* O'3-NaNiO2 (C2/m), (100) surface, 10.0 Å film: r²SCAN VBM depth below vacuum 5.83 eV
* AlSb (P42/mnm), (100) surface, 11.2 Å film: r²SCAN VBM depth below vacuum 5.22 eV [experimental value: AlSb (phase not stated): ionisation energy 5.22 eV (photothreshold)]
* Na2CdSnS4 (I-4), (100) surface, 9.7 Å film: sX-LDA VBM depth below vacuum 6.30 eV
* gallium monoselenide, As-for-Se substitution (AsSe) in a sheet, 1 in every 18 substituted: GGA-PBEsol VBM depth below vacuum 5.55 eV
* PtFr2I6, thin (111)-oriented layer, ~13 Å thick, indexed on the ordered crystal's axes: HSE12 VBM depth below vacuum 6.21 eV
* K2RbI3 (100) surface (Immm), 10.0 Å thin film: r²SCAN VBM depth below vacuum 5.57 eV
* Pt3MnO8, neutral O vacancy (VO) (next to 1 Mn and 2 Pt) in a sheet, 36-atom supercell: HSE06 (remark: not the ground state) VBM depth below vacuum 8.13 eV
* K5HBr4 (110) surface (I4/mmm), 13.0 Å thin film: r²SCAN VBM depth below vacuum 4.59 eV